Simulation summary

α-cristobalite SiO2 (101) with silanol number α_OH = 4.9 nm⁻² (single silanols), C atom (in C6H17N2OZr; bonded to 3 H and N; C-N 1.45 Å) of the adsorbed product of the step O-Zr(NEtMe)3* + H2O → O-Zr(NEtMe)2(OH)* + HNEtMe (earlier: Zr(NEtMe)4 binds at O-H and loses NEtMe as HNEtMe), surface coverage 0.61 nm⁻² / r2SCAN ΔSCF on r2SCAN+rVV10 geometries (remark: not checked against measurements; the product may have lower forms) / core-level C 1s binding-energy shift (relative to C bonded to 3 H and N in gaseous Zr(NEtMe)4, a mean over 4 such atoms): 0.36 eV / initial-state part of the C 1s shift (relative to C bonded to 3 H and N in gaseous Zr(NEtMe)4, a mean over 4 such atoms): 0.68 eV / final-state (screening) part of the C 1s shift (relative to C bonded to 3 H and N in gaseous Zr(NEtMe)4, a mean over 4 such atoms): -0.32 eV
fluorinated monoclinic ZrO2(001) surface with 7.5 bridging F atoms per nm², C atom (in C3H9Si; bonded to 3 H and Si; C-Si 1.86 Å; one of 2 alike) of reacted SiMe3Cl (split into C3H9Si (on O) and Cl (on Zr)), surface coverage 0.93 nm⁻² / PBEsol ΔSCF on r2SCAN+rVV10 geometries (remark: not checked against measurements; other products may be lower) / core-level C 1s binding-energy shift (relative to C bonded to 3 H and Si in gaseous SiMe3Cl): -0.99 eV
Si(100)(2×1) with 0.5 ML OH and 0.5 ML H paired on each dimer, with OH confined to one side of the row, C atom (in C16H41HfN4; bonded to 2 H, N and C; one of 8 alike) of reacted Hf(NEt2)4 (turned into C16H41HfN4 (with H from the slab, on O)), surface coverage 0.42 nm⁻² / r2SCAN ΔSCF on r2SCAN+rVV10 geometries (remark: not checked against measurements; the surface is metastable, as it has a lower form; other products may be lower) / core-level C 1s binding-energy shift (relative to C bonded to 2 H, N and C in gaseous Hf(NEt2)4, a mean over 8 such atoms): -0.69 eV / initial-state part of the C 1s shift (relative to C bonded to 2 H, N and C in gaseous Hf(NEt2)4, a mean over 8 such atoms): 0.29 eV / final-state (screening) part of the C 1s shift (relative to C bonded to 2 H, N and C in gaseous Hf(NEt2)4, a mean over 8 such atoms): -0.98 eV
Ru(0001), with a quarter layer of O in hcp hollows (2×2), C atom (in C12H9Co2O6; bonded to O and Co, and to O and Ru of the surface) of reacted dicobalt hexacarbonyl tert-butylacetylene (split into C12H9Co2O6 (on O and Ru) and H (on Ru)), coverage 0.57 per nm² / r2SCAN ΔSCF on r2SCAN+rVV10 geometries (remark: not checked against measurements; other products may be lower) / core-level C 1s binding-energy shift (relative to C bonded to O and Co in gaseous CCTBA, a mean over 6 such atoms, after adding the adsorbate-free surface's work function): -1.60 eV / initial-state part of the C 1s shift (relative to C bonded to O and Co in gaseous CCTBA, a mean over 6 such atoms, after adding the adsorbate-free surface's work function): 1.05 eV / final-state (screening) part of the C 1s shift (relative to C bonded to O and Co in gaseous CCTBA, a mean over 6 such atoms, after adding the adsorbate-free surface's work function): -2.65 eV